First-principles data

1. intermediate in the gas-phase ligand-exchange reaction WO2Cl2 + AlH(CH3)2 → WH(O)2Cl + Al(CH3)2Cl, singlet, with both the reactant and the product bonds: ωB97X-D3(BJ) aluminum–chlorine distance for the bond that the reaction forms 2.27 Å, Mayer bond order of the Al–Cl bond formed in the reaction 0.66
2. InH3···AlH2Cl product complex formed by gas-phase ligand exchange between InH2Cl and AlH3, S = 0: ωB97X-D3(BJ) aluminum–chlorine distance for the bond that the reaction forms 2.10 Å, Mayer bond order of the Al–Cl bond formed in the reaction 1.14
3. gas-phase proton-transfer reaction AlHCl2 + H2 → AlH2Cl + HCl: ωB97X-D3(BJ) Al–Cl interatomic distance for the bond that reacts in the first reactant 2.08 Å, Al-Cl Mayer BO (reacting bond, reactant 1) 1.23, Hirshfeld charge of Al in the first reactant 0.54 e, reactive hydrogen–hydrogen bond length in the second reactant 0.76 Å, order of the reacting hydrogen-hydrogen bond in the second reactant from Mayer analysis 1.00
4. the transition state of the gas-phase protolysis AlCl3 + HBr → AlBrCl2 + HCl, singlet path: ωB97X-D3(BJ) breaking Al–Cl bond length 2.24 Å, Mayer bond order of the breaking Al–Cl bond 0.78, breaking H–Br bond length 1.68 Å, Mayer bond order of the breaking H–Br bond 0.49, incipient Al–Br bond distance 2.42 Å, Mayer bond order of the forming Al-Br bond 0.72
5. the product complex of the gas-phase ligand exchange PtCl2(CO)2 + Al(N(CH3)2)3 → Pt(N(CH3)2)Cl(CO)2 + Al(N(CH3)2)2Cl, singlet: ωB97X-D3(BJ) aluminum–chlorine distance for the bond that the reaction forms 2.15 Å, Mayer bond order of the Al–Cl bond formed in the reaction 1.05
6. pre-reactive complex for gas-phase ligand exchange between NiCl2 and Al(C2H5)3 to form Ni(C2H5)Cl and Al(C2H5)2Cl, triplet state: ωB97X-D3(BJ) aluminum–chlorine distance for the bond that the reaction forms 2.30 Å, Mayer bond order of the Al–Cl bond formed in the reaction 0.63